First-principles data

| Compound | Space group | Case | expt. | Theory | Result |
|---|---|---|---|---|---|
| TeO$_{2}$ | Pbcn, orthorhombic | - | TeO2 (P41212): cohesive energy = 3.57 eV per atom (heats of formation); TeO2 (α, P41212): density = 6.02 g/cm³ | r2SCAN+rVV10 | density 5.27 g/cm³; energy above competing phases 38 meV/atom; cohesive energy 3.82 eV/atom |
| Gd2Ni3B6 | Cmmm | - | - | r2SCAN meta-GGA | density 7.87 g/cm³; energy above competing phases 23 meV/atom; cohesive energy 5.94 eV/atom; states at Fermi level 0.26 per eV per atom |
| RbMgAs | P4/nmm, tetragonal | - | - | r2SCAN+rVV10 with independent particles and r2SCAN+rVV10's gap | electronic permittivity by independent particles 6.63; spread of the onset of absorption between polarisations 0.45 eV |
| Ti$_{3}$NiB$_{4}$ | P$\bar{6}$m2, hexagonal | - | - | a learned potential, which relaxed it where DFT didn't | volume, as a learned potential alone relaxes it 9.98 Å³ per atom; formation energy, as a learned potential alone relaxes it -0.757 eV per atom; energy above rivals, as a learned potential alone relaxes it 118 meV per atom |
| Nb$_{5}$N$_{7}$ | Immm, orthorhombic | - | - | DFT (PBEsol) | net magnetic moment 0.00 μB per atom |
| GaAl$_{3}$O$_{6}$ | Pna2$_{1}$, orthorhombic | - | - | r2SCAN meta-GGA | electronic permittivity 3.23; lowest optical vibration 105 cm⁻¹; highest vibration at Γ, with the longitudinal shift 915 cm⁻¹; polar coupling factor 1/ε∞ − 1/ε0 0.220 |
| Nb2O2Br3Cl | P1 | - | - | an independent-particle absorption spectrum (r2SCAN+D4, shifted to HSE06's gap) | electronic permittivity by independent particles 5.39; theoretical height of the onset of absorption above the band gap 0.29 eV |
| CsSbF6 | R-3 | gap: HSE06, wavelength: 589, thickness: 500 | - | an independent-particle absorption spectrum (r2SCAN, shifted to HSE06's gap) | theoretical height of the onset of absorption above the band gap 0.35 eV; spread of the onset of absorption between polarisations 0.26 eV |